Simulation summary

formula & symmetry & system & method & remark & workfunction [eV] & experiment \\
\hline
NaCl-type TbN & - & (001)-oriented surface, 4.9 Å thin film & PBE & - & 1.91 & - \\
In & I4/mmm & (100) surface, 13.4 Å film & PBEsol+D3(BJ)+SOC & - & 4.02 & In (tetragonal, I4/mmm): work function 4.12 eV \\
rhombohedral AlCu & No. 166 & (10-10)-oriented surface, 4.0 Å thin film & PBEsol & - & 4.52 & - \\
hcp Cu & - & (0001)-oriented surface, 4.1 Å thin film & MS2 & doubtful & 4.92 & Cu (Fm-3m): work function 4.7 eV (photoelectric) \\
Mn3Ir & P63/mmc & (10-10) surface, 13.4 Å film & r2SCAN+rVV10 & doubtful & 4.98 & - \\
WGe2 & I4/mmm & (001) surface, 16.6 Å film & PBE & - & 4.50 & - \\
TiCu & - & (11-20) film, about 8 Å thick, with Al for the outermost Ti & PBEsol & - & 4.38 & - \\
hexagonal HfTe2 & No. 186 & sheet, 3-layer slab & PBE+D3(BJ) & - & 4.71 & - \\
orthorhombic ordered In0.25Al0.75 & No. 47 & (110)-oriented surface, 7.2 Å thin film & PBE & - & 4.04 & - \\
trigonal Ga2CO & No. 156 & (11-20)-oriented surface, 8.3 Å thin film & BLYP & - & 4.67 & - \\
rhombohedral CaZrBi2 & No. 166 & (11-20)-oriented surface, 8.6 Å thin film & PBE & - & 3.80 & - \\
orthorhombic Ti3Cu2Al & No. 59 & (010)-oriented surface, 12.5 Å thin film & LDA & - & 3.99 & - \\